We ran PBEsol+DMFT on Co7Al in Fm-3m and found that its largest long-lived d-shell local moment in the paramagnetic state is 0.576 μ_B, its largest equal-time local magnetic moment of any d shell is 1.597 μ_B and its quasiparticle mass enhancement is 1.866.
When R-Nb2O5 in C2/m (+2.4% uniaxial strain along [001]) is calculated with GLLB-SC (remark: doubtful), the harmonic average of the effective mass of holes over crystal directions is 2.515 m_0.
When RhPdIn2 in P4/mmm (P4/mmm order with 33% unlike pairs) is calculated with HSE06 (remark: doubtful: it includes the strain energy of another functional's geometry), the total energy with respect to the Fm-3m-ordered phase is -33.26 meV per atom.
When C11H20As2O3 in P1 is calculated with HSE06+D3(BJ), the calculated electronic band gap is 4.2 eV.
We ran TM on BaSrLaTaO6 in Cm and found that its calculated electronic band gap is 3.8 eV.
When La8Sc2Sb2SeS3 in C2/m is calculated with r²SCAN, the ΔH_f is -1.3 eV per atom.
When VCu8 in I4/mmm (on the lattice of VRh8) is calculated with GGA-PBEsol, the net magnetization is 0.3 μ_B/atom.
When Ti4PtGa in I422 (+2.4% biaxial strain in the (110) plane, other dimensions held) is calculated with MGGAC, the DOS near E_F (about ±0.2 eV) is 1.301 states/eV per atom.
When HfZr3Si8 in Pm is calculated with HSE06 (remark: doubtful: it includes the strain energy of another functional's geometry), the total energy with respect to the Cm-ordered phase is 0.127 meV per atom.
When CuTa2Sb3 in P-4m2 is calculated with r²SCAN+SOC, the DOS near E_F (about ±0.2 eV) is 0.492 states/eV per atom.
We ran SevenNet-0 (machine-learned potential) on Ni6Zn2N in P4/mmm and found that its elastic stiffness constant C44 is 62.85 GPa, its Hill-averaged Poisson ratio is 0.365, its longitudinal sound velocity v_l (polycrystalline) is 5.648 km s⁻¹, its v_t (polycrystal) is 2.602 km s⁻¹ and its Debye temperature from elastic constants is 392.3 K.
When AgPd2Zn in Fm-3m (started as Fm-3m) is calculated with rMS-RPBEl, the DOS near E_F (about ±0.2 eV) is 0.193 states/eV per atom and the average Fermi velocity is 9.282 10⁵ m/s.